Simulation summary

According to r2SCAN+U, CoMg2Na3O6 [C2/m] has a nearest-neighbour Co–O distance of 1.87 Å, a nearest-neighbour Mg–O distance of 2.08 Å and a nearest-neighbour Na–O distance of 2.30 Å. According to r²SCAN, Cl6LiNaRu [P-31c] has a nearest-neighbour Ru–Cl distance of 2.34 Å, a nearest-neighbour Li–Cl distance of 2.53 Å and a nearest-neighbour Na–Cl distance of 2.81 Å. At the r²SCAN level, KOsF6 [R-3] shows a nearest-neighbour Os–F distance of 1.89 Å and a nearest-neighbour K–F distance of 2.85 Å. At the r²SCAN level, Ag3O4Ta [C2/c] shows a nearest-neighbour Ta–O distance of 1.85 Å and a nearest-neighbour Ag–O distance of 2.15 Å. According to r²SCAN, Ca2SiZn3 [Fmmm] has a nearest-neighbour Zn–Si distance of 2.48 Å and a nearest-neighbour Ca–Zn distance of 3.13 Å. According to r²SCAN, CuGaHf2 [Amm2] has a nearest-neighbour Cu–Ga distance of 2.49 Å, a nearest-neighbour Hf–Cu distance of 2.77 Å and a nearest-neighbour Hf–Ga distance of 2.78 Å. At the r2SCAN+rVV10 level, Cd2Cl6KRb [Cmcm] shows a nearest-neighbour Cd–Cl distance of 2.41 Å, a nearest-neighbour Rb–Cl distance of 3.22 Å and a nearest-neighbour K–Cl distance of 3.26 Å. According to r²SCAN, Co2CuY2 [Immm] has a shortest Co–Co distance of 2.36 Å, a nearest-neighbour Co–Cu distance of 2.51 Å and a nearest-neighbour Y–Co distance of 2.91 Å. At the r²SCAN level, Zr2TiNi3PdAs4 [Pm] shows a nearest-neighbour Ni–As distance of 2.33 Å, a nearest-neighbour Pd–As distance of 2.47 Å, a nearest-neighbour Zr–As distance of 2.60 Å and a nearest-neighbour Ti–As distance of 2.66 Å. According to r2SCAN+rVV10, Ca5In2As6 [Pbam] has a shortest As–As distance of 2.50 Å, a nearest-neighbour In–As distance of 2.62 Å and a nearest-neighbour Ca–As distance of 2.94 Å. According to r2SCAN+U+rVV10, CsAgFe2Br8 [P-3] has a nearest-neighbour Fe–Br distance of 2.35 Å, a nearest-neighbour Ag–Br distance of 2.82 Å and a nearest-neighbour Cs–Br distance of 3.87 Å. According to r²SCAN, PTi2 [Pnma] has a nearest-neighbour Ti–P distance of 2.45 Å. At the r2SCAN+rVV10 level, TaHSeS [R3m] shows a nearest-neighbour Ta–H distance of 1.95 Å, a nearest-neighbour Ta–S distance of 2.52 Å and a nearest-neighbour H–Se distance of 2.59 Å. At the r²SCAN level, AuRhSe3Sn [Cmcm] shows a nearest-neighbour Au–Se distance of 2.50 Å, a nearest-neighbour Rh–Se distance of 2.51 Å and a nearest-neighbour Sn–Se distance of 2.75 Å. At the r²SCAN level, As7Nd2Ni12 [P-6] shows a nearest-neighbour Ni–As distance of 2.24 Å and a nearest-neighbour Nd–As distance of 3.01 Å. At the r²SCAN level, CoGe2 [Pnnm] shows a nearest-neighbour Co–Ge distance of 2.37 Å.